NiPt2Ge3 (space group C2/m) | r2SCAN | small-sphere absorption in water over the 400–700 nm range 17 μm²/μm³ | small-sphere absorption in water over the 700–1350 nm range 5.9 μm²/μm³
Y2Sc3Ru2 (space group C2/m) | r2SCAN | G-modulus 27.0 GPa | modulus of elasticity in tension 72.2 GPa | lateral contraction ratio ν 0.34 | mass density 5.39 g cm⁻³ | bulk modulus (K) 73.5 GPa | universal anisotropy factor A_U 0.93
Zr3Si (space group Pnma) | r2SCAN | Zr 4d orbital occupancy per atom 3.1 | Zr 4d-band center vs. E_F (occupied states) -1.41 eV | Si 3p orbital occupancy per atom 3.1 | Si 3p-band center vs. E_F (occupied states) -2.63 eV
Bi5CoFe4O15 (space group P1) | r2SCAN+U | closest Co–O contact distance 1.75 Å | closest Fe–O contact distance 1.84 Å | closest Bi–O contact distance 2.20 Å
HgFeNpO6 (space group P42nm) | r2SCAN+U | E_form -1.84 eV atom⁻¹
YbYAl6(BO3)8 (space group R32) | r2SCAN | Yb 5d orbital occupancy per atom 1.0 | occupied Yb 5d band center relative to the valence band maximum -3.30 eV | Yb 4f orbital occupancy per atom 13 | occupied Yb 4f band center relative to the valence band maximum -1.76 eV | Y 4d orbital occupancy per atom 1.1 | occupied Y 4d band center relative to the valence band maximum -3.08 eV
DyRe2 (space group P63/mmc) | r2SCAN | small-sphere absorption in water over the 400–700 nm range 13 μm²/μm³ | small-sphere absorption in water over the 700–1350 nm range 3.3 μm²/μm³
MnCoNiSi (space group F-43m) | r2SCAN | Si 3p orbital occupancy per atom 3.4 | Si 3p-band center vs. E_F (occupied states) -5.14 eV